DFT results

| formula | space group | system | functional | remark | result |
|---|---|---|---|---|---|
| NH4ScAs2O7 | P21/c | electron self-trapping | r2SCAN meta-GGA | The perfect crystal gains by a distortion that a defect or a carrier set off in another calculation, so it is probably unstable at 0 K, and these numbers are for the undistorted form | self-trapping energy 1.48 eV; trap level below the conduction band edge 4.00 eV; lattice distortion energy 2.52 eV |
| orthorhombic LaScO3 | Pnma | O_{i} defect | r2SCAN with HSE06 band edges | - | ZPL of the conduction-band-to-defect transition (initial charge state 0) 3.15 eV; relaxation energy E_rel (electron capture, initial charge 0) 2.99 eV |
| Zr3PdPt2In2Ga | Amm2 | (010) surface, In-terminated, with Pt beneath | r2SCAN meta-GGA | - | work function 4.60 eV |
| Li8PtO6 | R-3 | (0001) surface, terminated by 3 Li, with 3 O beneath | r2SCAN meta-GGA | - | azimuthally averaged tensile surface stress 1.6 N/m |
| MgCr3(SO4)6 | R3 | (01-12) surface, terminated by O (out of 3 O), with O and O beneath and, on the other side, terminated by 2 O (out of 3 O), with O beneath | r2SCAN meta-GGA | - | averaged surface energy E_surf 0.52 J/m2; average isotropic surface stress (positive = tensile) 0.6 N/m |
| Nb2GeSiSb2 | P-4m2 | (101) surface, Sb-terminated, with Ge beneath and, on the other side, Sb-terminated, with Si beneath | r2SCAN meta-GGA | - | averaged surface energy E_surf 1.57 J/m2; average isotropic surface stress (positive = tensile) 1.9 N/m |
| Cs(NH3)OH | P21/c | (011) surface, H-terminated, with 2 H (out of 3 H), H (out of 3 H) and NO beneath, from the bulk band edges | HSE06 hybrid DFT | - | E_vac − E_VBM 5.31 eV |
| CuMg2O3 | C2/m | (201) surface, ending in O over CuMg2O, from the bulk band edges | r2SCAN meta-GGA | - | E_vac − E_VBM 4.68 eV |
| ScCuGe | P-62m | (0001) surface, Cu3Ge2-terminated, with Sc3Ge beneath | r2SCAN meta-GGA | - | work function 4.97 eV |
| BaPdTe | P63/mmc | (10-11) surface, terminated by a half-occupied layer of Ba, with Pd beneath, from the bulk band edges | HSE06 hybrid DFT | - | electron affinity χ 1.77 eV |
| LaCuGe2 | Cmcm | (010) surface, Cu-terminated, with 2 Ge beneath and, on the other side, La-terminated, with Ge beneath | r2SCAN meta-GGA | - | averaged surface energy E_surf 1.40 J/m2; average isotropic surface stress (positive = tensile) 1.1 N/m |
| YCuSe2 | C2/m | Ni_{Cu} defect, under the most favorable growth conditions for the defect | r2SCAN with HSE06 band edges | - | formation energy in the +1 charge state with the Fermi level at the valence band maximum 0.22 eV; formation energy in the 0 charge state with the Fermi level at the valence band maximum 0.72 eV; formation energy in the -1 charge state with the Fermi level at the valence band maximum 1.86 eV |
| inverse trirutile Cr2WO6 | P42/mnm | (100) surface, terminated by 3 O, with Cr2W beneath, from the bulk band edges | HSE06 hybrid DFT | - | E_vac − E_VBM 8.53 eV |
| Ir0.5Mo0.5O2 | P42/mnm | random solid solution | r2SCAN+U | - | mean nearest-neighbor Mo–O bond distance 2.02 Å; mean nearest-neighbor Ir–O bond distance 2.00 Å |
| D022 VNi3 | - | Vac_{V}^× defect, V-rich limit | r2SCAN meta-GGA | - | ΔEf 3.02 eV |
| β-Si3N4 | P63/m | Al on Si's site next to interstitial H | r2SCAN meta-GGA | - | Eb for Al_{Si}′ + H_{i}^• → (Al_{Si}-H_{i})^× (positive means attraction) 0.92 eV; Eb for Al_{Si}′ + H_{i}′ → (Al_{Si}-H_{i})′′ (positive means attraction) -0.44 eV |